When the gas-phase reaction WCl5(SMe) → WCl5 + SMe is calculated with PBE0-D3(BJ), the W-L bond length in the reactant (L = leaving ligand, bound through S) is 2.333 Å, the Σ(Wiberg-Mayer bond orders) to the leaving ligand is 1.14, the relaxed bond stiffness (inverse compliance) of the bond being cleaved is 197 N/m, the q_Bader(LG), reactant (LG = leaving group) is -0.17 e and the electronic dissociation energy to unrelaxed fragments is 249 kJ/mol.

We ran PBE0-D3(BJ) on the gas-phase reaction WF5(SMe) → WF5 + SMe and found that its W-L bond length in the reactant (L = leaving ligand, bound through S) is 2.328 Å, its Σ(Wiberg-Mayer bond orders) to the leaving ligand is 1.16, its relaxed bond stiffness (inverse compliance) of the bond being cleaved is 247 N/m, its q_Bader(LG), reactant (LG = leaving group) is -0.21 e and its electronic dissociation energy to unrelaxed fragments is 337 kJ/mol.